DFT results

Task: estimate the ωB97M-V//ωB97X-D3(BJ) result for the gas-phase dissociative electron attachment e⁻ + SiCl2(SMe2) → SiCl(SMe2) + Cl⁻ (remark: not checked against measurements).
Answer: 0 K thermochemical limit for the reaction 0.80 eV

Q: What does ωB97M-V//r²SCAN+rVV10 with a CCSD(T) cluster correction give for the reaction CH3* + H* → CH2* + H2(g) (elimination from an adsorbed fragment; the group's H leaves with the other site's H, and its C atom bonds to that site) at an atom of a step's edge and a top atom bonded to it (C-CH3 and Si-H) on otherwise hydrogen-covered (0001) face of 4H-SiC with bilayer steps (periodic surface cell, 2.62 nm²) (remark: not checked against measurements)?
A: The activation energy is 3.83 eV and the ΔE‡_rev (adsorbed products) is 1.41 eV.

Q: What does LAK on r²SCAN geometries give for an O atom (bonded to 1 In, 1 Ga and 2 Zn; 3.17 Å from the defect) at interstitial H (charge +1; as a hydroxyl; nearest metals Zn at 2.4 Å, Zn at 2.4 Å, Ga at 2.7 Å, In at 2.9 Å and Zn at 3.4 Å) in amorphous InGaZnO4 of low density (4.75 g/cm³) (remark: such values missed their lab check; a learned potential made the glass)?
A: The nuclear quadrupole coupling constant C_Q of ¹⁷O is 2.24 MHz.

Task: estimate the LAK result for Chevrel phase Mo₆CaS₈ (r2SCAN-relaxed structure).
Answer: G/A (ballistic) across (0001) 0.237 ×10¹⁵ S/m², G/A (ballistic) across (101̄0) 0.188 ×10¹⁵ S/m², G/A (ballistic) across (112̄0) 0.186 ×10¹⁵ S/m² and G/A (ballistic) across (101̄1) 0.208 ×10¹⁵ S/m²

Q: What does r²SCAN+rVV10 give for an isolated Ru atom on Cu(111) precovered with 1/4 monolayer of I (remark: functionals disagree on its spin; the added element's arrangement is assumed)?
A: The nearest Cu neighbor distance in the transition-state geometry of the most favorable hop is 2.44 Å, the elevation above the unadsorbed surface's outermost atom at the activated state of the easiest hop is -0.19 Å, the net atomic charge from Bader analysis at the saddle of the easiest hop is 0.29 e and the magnitude of the Hirshfeld atomic spin population N↑ − N↓ of the adatom at the easiest hop's saddle point is 2.21 Bohr magnetons.

Task: estimate the RPBE//rev-vdW-DF2 result for CH₄(ads) → CH₃(ads) + H(ads) on Al-terminated RuAl(100).
Answer: forward barrier Ea,fwd, referenced to the adsorbed reactant 1.74 eV and transition-state energy referenced to the vapor-phase reactant 1.78 eV

Task: estimate the optB88-vdW//r²SCAN+rVV10 result for RuO4 adsorbed on a full inhibitor layer of acetic acid (bound by AcOH → C2H3O2* + ½ H2; 7.6 per nm²) on bare Ru(0001) surface (simulation cell cross-section 1.57 nm²) (remark: not checked against measurements; the adsorbed precursor is ionized, so this holds only at about one per cell).
Answer: energy of molecular adsorption, with negative values meaning bound -1.17 eV

Task: estimate the r²SCAN with HSE06 band edges result for O-site Se in α-quartz SiO₂ in P3₂21 (remark: a charge may not be stable; the carriers may be the host's own; the host's gap may be too narrow; the carriers probably lie mostly on the host's atoms).
Answer: (0/2-) defect level above the top of the valence band 7.65 eV and (0/2-) defect level below the bottom of the conduction band 0.14 eV

Q: What does r²SCAN+rVV10 give for the etch step PF3(g) → F (on 2 Hf) + PF2 (on 1 Hf and 1 O) (PF3 breaking its P-F bond) on unmodified (001) face of monoclinic-phase HfO₂ (1.06 nm^2 surface supercell) (remark: the surface is metastable, as it has a lower form)?
A: The Bader atomic charge of the reacting hafnium atom in the transition-state structure is 2.71 e, the Bader atomic charge of the reacting oxygen atom in the transition-state structure is -1.32 e, the Bader atomic charge of the reacting phosphorus atom in the transition-state structure is 2.28 e and the Bader atomic charge of the reacting fluorine atom in the transition-state structure is -0.80 e.

Task: estimate the rev-vdW-DF2//r²SCAN+rVV10 result for O₂ on the Ge(100)-(2×1):Cl surface, one Cl on every dimer atom (coverage 0.78 per nm², reacted: 2 of its O on 1 Ge, inserted into a surface bond, and in the surface 1 Ge-Ge bond opened) (remark: not checked against measurements; other products may be lower).
Answer: adsorption energy with surface reaction, referenced to the gas-phase molecule (exothermic negative) -1.18 eV

Task: estimate the PBEsol result for an ordered alloy with titanium at a site fraction x = 1/16 on the silicon sublattice of Si in Fd3̄m (electrically neutral F4̄3m cell of Si₁₅Ti, shear loading along [112̄] on (111), fully relaxed apart from the imposed shear) (remark: not checked against measurements; the structure may change to another form before the highest stress; the functionals may not fail in the same way; earlier instabilities weren't tested).
Answer: theoretical strength in shear τth (first local maximum of the Cauchy stress) 3.24 GPa and critical engineering shear strain at the stress peak 14 %

Task: estimate the r²SCAN result for F diffusing interstitially in W in Im3̄m (highest-energy TS for 3D migration, F neighbors: 5 W).
Answer: d_min(F-W) 1.98 Å, F offset from the nearest ideal W position 1.65 Å and F jump distance 1.12 Å

Q: What does PBE0-D3(BJ) give for the gas-phase reaction Ta(NMe2)5 → TaH(NMe2)4 + MeN=CH2 (remark: not checked against measurements; the saddle lies below the separated products)?
A: The enthalpy of activation, ΔH‡, at T = 298 K for one step is 160.6 kJ mol⁻¹ and the one-step activation entropy at 298 K and 1 bar is 3 J/(mol K).

Q: What does HSE06 on r²SCAN geometries give for an O atom (bonded to 3 In and 1 Zn; 3.74 Å from the defect) at an O vacancy holding two H (charge +2; as one H on metal and a hydroxyl; the missing O was bonded to 3 In and 1 Zn; nearest metals Zn at 2.1 Å, In at 2.1 Å, In at 2.2 Å, In at 2.7 Å and Zn at 2.8 Å) in amorphous oxide of In and Zn in the atomic ratio 1:3 (remark: such values missed their lab check; a learned potential made the glass)?
A: The nuclear quadrupole coupling constant C_Q of ¹⁷O is -1.67 MHz.

Q: What does HSE06 + transition-state theory with a kT/h prefactor give for near-interfacial V_O in an amorphous ZrO₂/SiO₂ bilayer, both layers amorphous (0.3 Å into the amorphous ZrO2 from interface 1, total charge +2, reaction: H in the O vacancy + H on a nearby anion → the vacancy + H2) (remark: one path at one site in one model; not checked against measurements)?
A: The log10(k_rev/s⁻¹) with zero-point energy correction at 125 °C is -7.2 and the log10(k_rev/s⁻¹) with zero-point energy correction at 400 °C is 1.3.

Q: What does RPBE//rev-vdW-DF2 give for Mo(NO)* on Mo(110) (remark: the same calculation in rev-vdW-DF2 missed its lab check; a ligand is bound by another atom than usual; some starts fell apart, so it may be short-lived)?
A: The E_f (vs. Mo(s), NH₃(g), H₂O(g), H₂(g)) is 2.15 eV.